Calculated properties

O-covered Mo(110) (0.50 ML, threefold sites, 2×1), C atom (bonded to H, 2 C and Mg; C-C 1.41 to 1.42 Å, C-Mg 2.48 Å; one of 5 alike) of intact adsorbed MgCp2, adsorbed at a surface density of 0.89 × 10¹⁴ per cm²
functional: r2SCAN ΔSCF on r2SCAN+rVV10 geometries
remark: its lab check passed, but had no case like this; partly dissociated, with a bond stretched by over 18%
binding energy of the C 1s photoemission line (zero at the Fermi level, calibrated using one measured line): 283.75 eV

(101) face of alpha-cristobalite SiO2 carrying 4.9 hydroxyls per square nanometre as single silanols, C atom (in C4H12NSi; bonded to 2 H, N and C; one of 2 alike) of the adsorbed product of the step O-H* + SiH2(NEt2)2 → O-SiH2(NEt2)* + HNEt2, adsorbed at a surface density of 0.61 × 10¹⁴ per cm²
functional: r2SCAN ΔSCF on r2SCAN+rVV10 geometries
remark: its lab check passed, but had no case like this; the product may have lower forms
C 1s core-level binding energy (CLBE, from the surface's pre-adsorption vacuum level, aligned to one measured peak): 291.27 eV

Si(100)-(2×1) with two H atoms per dimer, one at each end, C atom (in CH3; bonded to 3 H, and to Si of the surface) of reacted GaMe3 (split into C2H6Ga (on Si) and CH3 (on Si)), adsorbed at a surface density of 0.85 × 10¹⁴ per cm²
functional: PBEsol ΔSCF on r2SCAN+rVV10 geometries
remark: its lab check passed, but had no case like this; other products may be lower
C 1s core-level binding energy (CLBE, from the surface's pre-adsorption vacuum level, aligned to one measured peak): 289.06 eV

gaseous (ethyldimethylamine)trihydridoaluminium (AlH3(NEtMe2)), C atom (bonded to 3 H and N; one of 2 alike), free molecule
functional: r2SCAN ΔSCF on r2SCAN+rVV10 geometries
remark: its lab check passed, but lacked some of these elements
C 1s core ionization energy (vacuum-level reference, calibrated using one measured peak): 291.98 eV
ΔBE(C 1s) vs. gas-phase CH4 (reference C bonded to 4 H): 1.14 eV
initial-state part of BE(C 1s) − BE(1s of C bonded to 4 H in CH4 gas): 1.86 eV
screening term in ΔEB(C 1s) relative to C bound to 4 H in CH4(g): -0.72 eV